Computed values

| formula | system | theory | remark | result |
|---|---|---|---|---|
| amorphous In-Zn oxide (In:Zn = 5:1) | O atom (bonded to 2 In and 2 Zn; 3.82 Å from the defect) at two interstitial H from a split H2 (charge 0; as one H on metal and a hydroxyl; the metals nearest to either H are In at 1.8 Å, Zn at 2.3 Å, In at 2.6 Å, In at 2.8 Å and In at 3.2 Å) | HSE06 on r²SCAN geometries | such values missed their lab check; a learned potential made the glass | ¹⁷O QCC (C_Q) -1.56 MHz |
| amorphous In-Ga-Zn oxide (In:Ga:Zn = 4:1:1) | O atom (bonded to 2 In, 1 Ga and 1 Zn; 3.25 Å from the defect) at interstitial H (charge +1; as a hydroxyl; nearest metals In at 2.7 Å, Zn at 2.7 Å, Zn at 2.8 Å, In at 2.8 Å and In at 2.9 Å) | LAK on r²SCAN geometries | such values missed their lab check; a learned potential made the glass | ¹⁷O QCC (C_Q) 2.67 MHz |
| amorphous InGaZnO_x (In/Ga/Zn molar ratio 5/1/6) | O atom (bonded to 1 In and 3 Zn; to 2 In and 2 Zn without the defect; 2.39 Å from the defect) at an O vacancy (charge +2; the missing O was bonded to 4 Zn; nearest metals Zn at 2.0 Å, Zn at 2.1 Å, Zn at 2.1 Å, Zn at 2.3 Å and Ga at 3.3 Å) | r2SCAN meta-GGA | such values missed their lab check; a learned potential made the glass | ¹⁷O QCC (C_Q) -1.88 MHz; quadrupolar asymmetry 0.53 |
| amorphous ternary oxide containing gallium and zinc in a mole ratio of 2 to 1 | O atom (bonded to 2 Ga and 1 Zn; 2.48 Å from the defect) at an O vacancy holding two H (charge +2; as one H on metal and a hydroxyl; the missing O was bonded to 2 Ga and 1 Zn; nearest metals Ga at 1.7 Å, Zn at 2.0 Å, Ga at 2.5 Å, Zn at 2.9 Å and Ga at 3.1 Å) | LAK on r²SCAN geometries | such values missed their lab check; a learned potential made the glass; includes a lasting rearrangement of the glass | ¹⁷O QCC (C_Q) 5.26 MHz |
| amorphous In-Ga-Zn oxide (In:Ga:Zn = 3:2:1) | O atom (bonded to 2 In and 1 Zn; 2.81 Å from the defect) at an O vacancy with one H 3.5 Å away (charge -1; as H on metal; the missing O was bonded to 1 Ga and 3 Zn; the metals nearest to the vacant site are Zn at 1.5 Å, Ga at 1.7 Å, Zn at 2.0 Å, In at 3.3 Å and Ga at 3.5 Å) | r2SCAN meta-GGA | such values missed their lab check; a learned potential made the glass; metals trap two of the electrons, and in HSE06 such forms are almost never as stable as charge +1 | ¹⁷O QCC (C_Q) 5.51 MHz; quadrupolar asymmetry 0.15 |
| amorphous ternary oxide containing gallium and zinc in a mole ratio of 1 to 1 | O atom (bonded to 1 Ga and 2 Zn; 2.95 Å from the defect) at interstitial H (charge -1; as H on metal; nearest metals Zn at 1.6 Å, Zn at 1.6 Å, Ga at 2.7 Å, Ga at 3.0 Å and Ga at 3.4 Å) | LAK on r²SCAN geometries | such values missed their lab check; a learned potential made the glass; usually not the lowest form at this charge; includes a lasting rearrangement of the glass | ¹⁷O QCC (C_Q) 5.00 MHz |
| amorphous In-Ga-Zn oxide (In:Ga:Zn = 1:4:1) | O atom (bonded to 3 Ga; 2.53 Å from the defect) at interstitial H (charge -1; as H on metal; nearest metals Zn at 1.6 Å, Ga at 1.8 Å, Ga at 2.4 Å, Ga at 2.8 Å and Ga at 2.9 Å) | r2SCAN meta-GGA | such values missed their lab check; a learned potential made the glass; usually not the lowest form at this charge; includes a lasting rearrangement of the glass | ¹⁷O QCC (C_Q) 6.29 MHz; quadrupolar asymmetry 0.22 |
| amorphous InGaZnO_x (In/Ga/Zn molar ratio 2/3/1) | O atom (bonded to 1 In, 2 Ga and 1 Zn; 2.79 Å from the defect) at interstitial H (charge -1; as H on metal; nearest metals Ga at 1.7 Å, In at 1.9 Å, Ga at 2.8 Å, Ga at 3.0 Å and Ga at 3.0 Å) | LAK on r²SCAN geometries | such values missed their lab check; a learned potential made the glass; usually not the lowest form at this charge | ¹⁷O QCC (C_Q) 3.27 MHz |
| amorphous InGaZnO_x (In/Ga/Zn molar ratio 1/3/2) | O atom (bonded to 3 Ga at 1.81 to 1.89 Å), quenched sample no. 6, free of defects | LAK on r²SCAN geometries | such values missed their lab check; a learned potential made the glass | ¹⁷O QCC (C_Q) 5.45 MHz |
| amorphous ternary oxide containing indium and gallium in a mole ratio of 3 to 1 | O atom (bonded to 3 In; 2.84 Å from the defect) at an O vacancy holding one H (charge -1; as H on metal; the missing O was bonded to 3 In and 1 Ga; nearest metals In at 2.1 Å, In at 2.2 Å, Ga at 2.5 Å, In at 2.7 Å and In at 3.6 Å) | LAK on r²SCAN geometries | such values missed their lab check; a learned potential made the glass; it may ionize in a larger cell; metals trap two of the electrons, and in HSE06 such forms are almost never as stable as charge +1 | ¹⁷O QCC (C_Q) 4.72 MHz |
| amorphous ternary oxide containing indium and zinc in a mole ratio of 1 to 3 | O atom (bonded to 4 Zn; 3.06 Å from the defect) at interstitial H (charge -1; as H on metal; nearest metals Zn at 1.6 Å, In at 1.9 Å, Zn at 2.4 Å, Zn at 3.1 Å and Zn at 3.4 Å) | HSE06 on r²SCAN geometries | such values missed their lab check; a learned potential made the glass; usually not the lowest form at this charge | ¹⁷O QCC (C_Q) 1.32 MHz |
| amorphous ternary oxide containing indium and gallium in a mole ratio of 1 to 1 | O atom (bonded to 2 In and 1 Ga; 3.27 Å from the defect) at an O vacancy (charge 0; the missing O was bonded to 1 In and 2 Ga; nearest metals In at 1.5 Å, Ga at 1.8 Å, Ga at 2.5 Å, Ga at 3.0 Å and Ga at 3.6 Å) | HSE06 on r²SCAN geometries | such values missed their lab check; a learned potential made the glass | ¹⁷O QCC (C_Q) 4.98 MHz |
| amorphous ternary oxide containing indium and gallium in a mole ratio of 1 to 2 | O atom (bonded to 1 In and 2 Ga; 2.75 Å from the defect) at an O vacancy (charge 0; the missing O was bonded to 1 In and 2 Ga; nearest metals Ga at 1.5 Å, In at 1.5 Å, Ga at 2.5 Å, Ga at 3.3 Å and In at 3.4 Å) | r2SCAN meta-GGA | such values missed their lab check; a learned potential made the glass | ¹⁷O QCC (C_Q) 5.01 MHz; quadrupolar asymmetry 0.70 |
| amorphous ternary oxide containing indium and gallium in a mole ratio of 1 to 5 | O atom (bonded to 2 In and 2 Ga; 3.99 Å from the defect) at an O vacancy (charge 0; the missing O was bonded to 3 Ga; nearest metals Ga at 1.9 Å, Ga at 2.2 Å, Ga at 2.4 Å, Ga at 2.6 Å and Ga at 3.9 Å) | r2SCAN meta-GGA | such values missed their lab check; a learned potential made the glass | ¹⁷O QCC (C_Q) 1.94 MHz; quadrupolar asymmetry 0.89 |
| amorphous InGaZnO_x (In/Ga/Zn molar ratio 2/1/3) | O atom (bonded to 2 In, 1 Ga and 1 Zn; 2.45 Å from the defect) at an O vacancy holding one H (charge -1; as H on metal; the missing O was bonded to 2 In, 1 Ga and 1 Zn; nearest metals In at 1.8 Å, In at 2.2 Å, Ga at 2.4 Å, Zn at 2.8 Å and Zn at 3.4 Å) | HSE06 on r²SCAN geometries | such values missed their lab check; a learned potential made the glass; it may ionize in a larger cell; metals trap two of the electrons, and in HSE06 such forms are almost never as stable as charge +1; includes a lasting rearrangement of the glass; the sign means little, as η is near 1 | ¹⁷O QCC (C_Q) -1.69 MHz |
| amorphous ternary oxide containing indium and zinc in a mole ratio of 2 to 1 | O atom (neighbours Zn at 2.01 Å (which has 4 O), In at 2.03 Å (4 O), In at 2.17 Å (6 O), In at 2.23 Å (6 O); 3.92 Å from the defect) at an O vacancy (charge +2; the missing O was bonded to 3 In and 1 Zn; nearest metals In at 2.3 Å, Zn at 2.4 Å, In at 2.7 Å, In at 2.8 Å and In at 3.0 Å) | HSE06 on r²SCAN geometries | such values missed their lab check; a learned potential made the glass; includes a lasting rearrangement of the glass | ¹⁷O QCC (C_Q) -3.40 MHz; quadrupolar asymmetry 0.18 |
| a-InGaZnO₄ (low density, 4.75 g/cc) | O atom (bonded to 1 In, 1 Ga and 1 Zn; to 2 In, 1 Ga and 1 Zn without the defect; 2.95 Å from the defect) at an O vacancy (charge +2; the missing O was bonded to 1 In, 1 Ga and 2 Zn; nearest metals Zn at 1.9 Å, Ga at 2.2 Å, In at 2.6 Å, Zn at 2.7 Å and Zn at 3.0 Å) | HSE06 on r²SCAN geometries | such values missed their lab check; a learned potential made the glass; includes a lasting rearrangement of the glass | ¹⁷O QCC (C_Q) 4.32 MHz |
| amorphous ternary oxide containing indium and zinc in a mole ratio of 1 to 2 | O atom (bonded to 2 In and 2 Zn; 3.72 Å from the defect) at an O vacancy holding one H (charge -1; as H on metal; the missing O was bonded to 4 Zn; nearest metals Zn at 1.6 Å, Zn at 1.6 Å, Zn at 1.8 Å, Zn at 2.1 Å and Zn at 3.3 Å) | LAK on r²SCAN geometries | such values missed their lab check; a learned potential made the glass; it may ionize in a larger cell; metals trap two of the electrons, and in HSE06 such forms are almost never as stable as charge +1 | ¹⁷O QCC (C_Q) -1.31 MHz |
| amorphous ternary oxide containing indium and gallium in a mole ratio of 2 to 1 | O atom (bonded to 2 In and 1 Ga; 3.17 Å from the defect) at an O vacancy holding one H (charge -1; as H on metal; the missing O was bonded to 1 In and 2 Ga; nearest metals Ga at 1.7 Å, Ga at 1.9 Å, In at 1.9 Å, In at 3.2 Å and In at 3.3 Å) | HSE06 on r²SCAN geometries | such values missed their lab check; a learned potential made the glass; it may ionize in a larger cell; metals trap two of the electrons, and in HSE06 such forms are almost never as stable as charge +1; the sign means little, as η is near 1 | ¹⁷O QCC (C_Q) 4.82 MHz |
| amorphous In-Ga-Zn oxide (In:Ga:Zn = 3:1:2) | O atom (bonded to 3 In and 1 Zn; 2.69 Å from the defect) at an O vacancy with one H 2.1 Å away (charge -1; as H on metal; the missing O was bonded to 3 In; the metals nearest to the vacant site are In at 1.8 Å, In at 2.1 Å, In at 2.5 Å, In at 3.7 Å and In at 3.7 Å) | LAK on r²SCAN geometries | such values missed their lab check; a learned potential made the glass; the structure isn't a minimum in HSE06; it may ionize in a larger cell; metals trap two of the electrons, and in HSE06 such forms are almost never as stable as charge +1 | ¹⁷O QCC (C_Q) 0.93 MHz |
| amorphous In₂O₃ | O atom (bonded to 4 In; 3.04 Å from the defect) at an O vacancy holding one H (charge +1; as H on metal; the missing O was bonded to 4 In; nearest metals In at 1.9 Å, In at 2.2 Å, In at 2.2 Å, In at 2.7 Å and In at 3.4 Å) | r2SCAN meta-GGA | such values missed their lab check; a learned potential made the glass | ¹⁷O QCC (C_Q) -2.01 MHz; quadrupolar asymmetry 0.84 |
| amorphous InGaZnO_x (In/Ga/Zn molar ratio 1/2/1) | O atom (bonded to 2 Ga and 1 Zn; 3.19 Å from the defect) at an O vacancy (charge +2; the missing O was bonded to 2 Ga and 1 Zn; nearest metals Ga at 1.9 Å, Zn at 2.3 Å, Ga at 2.6 Å, Zn at 3.2 Å and Zn at 3.2 Å) | r2SCAN meta-GGA | such values missed their lab check; a learned potential made the glass | ¹⁷O QCC (C_Q) 5.72 MHz; quadrupolar asymmetry 0.05 |
| amorphous In-Ga-Zn oxide (In:Ga:Zn = 1:1:4) | O atom (bonded to 1 Ga and 2 Zn; 3.57 Å from the defect) at an O vacancy (charge +2; the missing O was bonded to 4 Zn; nearest metals Zn at 1.9 Å, Zn at 2.0 Å, Zn at 2.2 Å, Zn at 2.5 Å and Zn at 3.4 Å) | LAK on r²SCAN geometries | such values missed their lab check; a learned potential made the glass; includes a lasting rearrangement of the glass | ¹⁷O QCC (C_Q) -2.94 MHz |
| amorphous ternary oxide containing indium and zinc in a mole ratio of 1 to 5 | O atom (neighbours Zn at 1.96 Å (which has 5 O), Zn at 1.99 Å (4 O), Zn at 2.01 Å (4 O), In at 2.08 Å (4 O); 2.57 Å from the defect) at an O vacancy holding one H (charge -1; as H on metal; the missing O was bonded to 2 In and 1 Zn; nearest metals In at 1.7 Å, Zn at 1.8 Å, In at 2.6 Å, Zn at 2.8 Å and In at 3.0 Å) | LAK on r²SCAN geometries | such values missed their lab check; a learned potential made the glass; it may ionize in a larger cell; metals trap two of the electrons, and in HSE06 such forms are almost never as stable as charge +1 | ¹⁷O QCC (C_Q) 1.25 MHz; quadrupolar asymmetry 0.03 |